MS2 run on Al5As3Sb2 in Cm, (010) surface, 8.3 Å film finished: calculated smallest direct gap = 1.438 eV
DFT (LDA) run on rhombohedral potassium trifluorostannate(II) (KSnF₃) in No. 148, (101̄1)-oriented surface, film thickness 16.0 Å finished: electron affinity = 1.53 eV